First-principles data

compound	space group	case	functional	remark	result
monoclinic KAgHfTe2Se	P2_1/m	Tb-on-Ag substitution	r2SCAN+rVV10 with HSE06 band edges	further charges may be stable	ZPL (e⁻ capture at q = +2) 0.33 eV; Franck–Condon relaxation energy on electron trapping by the +2 charge state 0.20 eV; mean energy of the phonons coupled to electron capture by a center of charge +2 11 meV; Huang–Rhys factor S (lower bound, electron capture, q = +2) 17.5; classical barrier for nonradiative electron capture in the +2 charge state 0.02 eV
HfTi7N8	Fm-3m	(111) surface, ending in half a plane of Ti over 4 N	DFT (r2SCAN)	-	work function Φ 3.7 eV